First-principles data

Calculations on orthorhombic osmium diboride(100) surface (4.3 Å thin film) with GGA-PBE yield a surface energy σ of 2.7 J m-2.

Calculations on tetragonal PtCdPb(100) surface [P4/nmm, tetragonal] (11.8 Å thin film) with GGA-PBE yield a surface energy σ of 0.5 J m-2.

With GGA-PBEsol, we obtain for cubic TiNbRu₂(110) surface [Fm-3m, cubic] (6.6 Å thin film) a surface energy σ of 2.4 J m-2.

Calculations on monoclinic B₃AlP₂As₂(010) surface [Cm, monoclinic] (8.5 Å thin film) with GGA-PBEsol yield a surface energy σ of 1.0 J m-2.

With DFT-LDA, we obtain for the (11-20) surface of CuPt-ordered GaAlAs2 [R3m] (4.0 Å film) (remark: doubtful: it includes the strain energy of another functional's geometry) a surface energy σ of 0.7 J m-2.

With r²SCAN, we obtain for orthorhombic TiNiGe(001) surface [Pnma, orthorhombic] (10.5 Å thin film) (remark: doubtful: it includes the strain energy of another functional's geometry) a surface energy σ of 2.5 J m-2.

Calculations on rutile vanadium dioxide(100) surface (11.5 Å thin film) with PET-OMat-S (machine-learned potential) yield a surface energy σ of 1.0 J m-2.

With PET-OMat-S (machine-learned potential), we obtain for β-cesium chloride(110) surface (7.3 Å thin film) a surface energy σ of 0.2 J m-2.

With r2SCAN+D3(BJ), we obtain for ilmenite-type zinc metagermanate(11-20) surface [R-3, rhombohedral] (7.5 Å thin film) a surface energy σ of 1.5 J m-2.

With optB88-vdW, we obtain for hexagonal ScCd₃(0001) surface [P6₃/mmc, hexagonal] (4.9 Å thin film) (remark: doubtful: it includes the strain energy of another functional's geometry) a surface energy σ of 1.1 J m-2.

With rSCAN, we obtain for the (110) surface of chalcopyrite CuGaSe2 [I-42d] (10.1 Å film) (remark: doubtful: it includes the strain energy of another functional's geometry) a surface energy σ of 0.4 J m-2.

With PET-OMAD-S (machine-learned potential), we obtain for the (11-20) surface of PbSnSSe [R3m] (10.7 Å film) a surface energy σ of 0.5 J m-2.

With GGA-PBEsol, we obtain for the (100) surface of orthorhombic BiInO₃ (bismuth indate) [Pnma, orthorhombic] (6.1 Å thin film) (remark: doubtful: it includes the strain energy of another functional's geometry) a surface energy σ of 0.8 J m-2.

With GGA-PBE, we obtain for orthorhombic InAl₂N₃(110) surface [Cmc2₁, orthorhombic] (4.9 Å thin film) a surface energy σ of 1.8 J m-2.

Calculations on cubic MnFe(110) surface [Pm-3m, cubic] (5.9 Å thin film) with PET-OMat-S (machine-learned potential) yield a surface energy σ of 2.4 J m-2.

With GGA-PBE, we obtain for monoclinic CoFe(010) surface [P2₁/m, monoclinic] (12.0 Å thin film) a surface energy σ of 2.3 J m-2.

Calculations on scheelite zirconium germanate(001) surface (10.5 Å thin film) with vdW-DF-cx (remark: doubtful: it includes the strain energy of another functional's geometry) yield a surface energy σ of 1.4 J m-2.

Calculations on the (010) surface of ZnTiO3 [Pna21] (10.2 Å film) with r²SCAN yield a surface energy σ of 1.3 J m-2.

With GGA-PBE, we obtain for vacancy-ordered double perovskite cesium hexaiodotellurate(111) surface (13.4 Å thin film) a surface energy σ of 0.0 J m-2.

With GGA-PBEsol, we obtain for the (001) surface of AuCuAl2 [P21/m] (18.9 Å film) a surface energy σ of 1.6 J m-2.

Calculations on the (001) surface of tetragonal Ti₂N (dititanium nitride) [I4₁/amd, tetragonal] (6.5 Å thin film) with RPBE (remark: doubtful: it includes the strain energy of another functional's geometry) yield a surface energy σ of 1.6 J m-2.

Calculations on tetragonal YSc₄N₅(110) surface [I4/m, tetragonal] (20.4 Å thin film) with LAK (remark: doubtful: it includes the strain energy of another functional's geometry) yield a surface energy σ of 2.0 J m-2.

With PET-OMat-S+D3(BJ) (machine-learned potential), we obtain for trigonal ordered Mg₀.₂₅Zn₀.₇₅O(11-20) surface [P3m1, trigonal] (6.5 Å thin film) a surface energy σ of 1.3 J m-2.

Calculations on trigonal ordered In₀.₇₅Al₀.₂₅P(11-20) surface [P3m1, trigonal] (8.1 Å thin film) with GGA-PBEsol yield a surface energy σ of 0.6 J m-2.

Calculations on orthorhombic MgCdZn₃Se₅(100) surface [Imm2, orthorhombic] (6.1 Å thin film) with BLYP (remark: doubtful: it includes the strain energy of another functional's geometry) yield a surface energy σ of 0.3 J m-2.

With r²SCAN, we obtain for orthorhombic ordered Mg₀.₂₅Cd₀.₇₅O(010) surface [Amm2, orthorhombic] (8.6 Å thin film) a surface energy σ of 0.9 J m-2.

With GGA-PBEsol, we obtain for the (11-20) surface of KScO2 [R-3m] (4.8 Å film) (remark: doubtful: it includes the strain energy of another functional's geometry) a surface energy σ of 1.3 J m-2.

With r²SCAN, we obtain for the (110) surface of NiRhCuAl [Pmm2] (8.6 Å film) (remark: doubtful: it includes the strain energy of another functional's geometry) a surface energy σ of 1.5 J m-2.

Calculations on cubic Cu₃Ni(111) surface [Pm-3m, cubic] (8.2 Å thin film) with GGA-PBE (remark: doubtful: it includes the strain energy of another functional's geometry) yield a surface energy σ of 1.8 J m-2.

Calculations on the (110) surface of zinc-blende GaP [F-43m] (7.8 Å film) with PET-OMat-S+D3(BJ) (machine-learned potential) yield a surface energy σ of 1.0 J m-2. In experiments on the (110) surface of GaP (F-43m), the surface energy is 1.5 J/m² (single crystal, (110) face, indentation bend fracture).

Calculations on orthorhombic Pt₂Pd₃(001) surface [Immm, orthorhombic] (20.9 Å thin film) with MACE-MPA-0 (machine-learned potential) yield a surface energy σ of 1.8 J m-2.

With GGA-PBEsol, we obtain for monoclinic Be₃Zn₃S₄Se₂(010) surface [Cm, monoclinic] (11.2 Å thin film) (remark: doubtful: it includes the strain energy of another functional's geometry) a surface energy σ of 0.7 J m-2.